Computed values

1. amorphous SiO2 with 4.1 OH per nm², Hf atom (in C12H33HfN4; bonded to 4 N, and to 2 O of the surface) of reacted Hf(NEtMe)4 (turned into C12H33HfN4 (with H from the slab, on O)), coverage 0.69 per nm²: HSE06 ΔSCF on r2SCAN+rVV10 geometries (remark: its lab check passed, but had no case like this; one small patch, and a learned potential made the glass; the surface is metastable, as it has a lower form; its calibration, in a metal, may not carry over; other products may be lower; less sure for a transition metal in a compound) Hf 4f7/2 BE (vs. E<sub>vac</sub> of the adsorbate-free surface, one-point calibration to experiment) 20.27 eV
2. monoclinic HfO<sub>2</sub>(-111) hydroxylated to 2.3 bridged and 2.3 terminal OH groups/nm², surface Hf atom (bonded to 6 O, and to Cl of the adsorbate; 1.8 Å below the adsorbate-free surface's top heavy atom; one of 3 alike) beside reacted HfCl4 (split into Cl3Hf (on Hf and O) and Cl (on Hf)), coverage 0.76 per nm²: r2SCAN ΔSCF on r2SCAN+rVV10 geometries (remark: its lab check passed, but had no case like this; its calibration, in a metal, may not carry over; other products may be lower; less sure for a transition metal in a compound) Hf 4f7/2 BE (vs. E<sub>vac</sub> of the adsorbate-free surface, one-point calibration to experiment) 21.43 eV
3. (0001) surface of β-Si<sub>3</sub>N<sub>4</sub> with NH<sub>2</sub> and NH coverages of 6.0 and 6.0 nm⁻², Hf atom (in C13H17HfO; bonded to O and 10 C, and to N of the surface) of the adsorbed product of the step N-H* + Hf(MeCp)2Me(OMe) → N-Hf(MeCp)2(OMe)* + CH4, coverage 0.67 per nm²: r2SCAN ΔSCF on r2SCAN+rVV10 geometries (remark: its lab check passed, but had no case like this; its calibration, in a metal, may not carry over; the product may have lower forms; less sure for a transition metal in a compound) Hf 4f7/2 BE (vs. E<sub>vac</sub> of the adsorbate-free surface, one-point calibration to experiment) 20.26 eV